Task: estimate the r²SCAN+rVV10 result for the reaction F* + H* → HF(g) (recombinative desorption) at an adatom and the nearest rest atom (Ge-F and Ge-H) on otherwise clean Ge(111)-2×2 with adatoms (1.66 nm² cell).
Answer: ZPE contribution to the activation energy -0.09 eV and zero-point energy correction to the reaction energy to the separated products -0.01 eV